DFT results

Si1 Sn5 in P-62m / r2SCAN / Drude plasma energy (in the basal plane) 10.14 eV / resistivity times mean free path, ρλ (mean over directions) 7.043 10⁻¹⁶ Ω m² / resistivity times mean free path, ρλ (in the basal plane) 7.105 10⁻¹⁶ Ω m² / resistivity times mean free path, ρλ (along c) 6.923 10⁻¹⁶ Ω m²
Hf1 In1 Pt1 Rh1 in I-4m2 / PBEsol (remark: doubtful) / Drude plasma energy (in the basal plane) 1.831 eV / resistivity times mean free path, ρλ (in the basal plane) 62.92 10⁻¹⁶ Ω m²
Y3Ru2Au in P4/mmm / PBEsol (remark: doubtful) / Drude plasma energy (in the basal plane) 3.863 eV / resistivity times mean free path, ρλ (mean over directions) 14.96 10⁻¹⁶ Ω m² / resistivity times mean free path, ρλ (in the basal plane) 20.38 10⁻¹⁶ Ω m²
Cu1 Zr4 in I4/mmm, in the Zr4Ag lattice / r2SCAN (remark: doubtful) / Drude plasma energy (in the basal plane) 3.089 eV
Cd1 Zr4 in I4/mmm / r2SCAN (remark: doubtful) / Drude plasma energy (in the basal plane) 4.048 eV
MoNi4 in I4/m / r2SCAN+rVV10 (remark: doubtful) / Drude plasma energy (in the basal plane) 2.948 eV
Al2 Ba1 Rh1 in R-3m / PBEsol (remark: doubtful) / Drude plasma energy (in the basal plane) 5.841 eV / Drude plasma energy (along c) 2.458 eV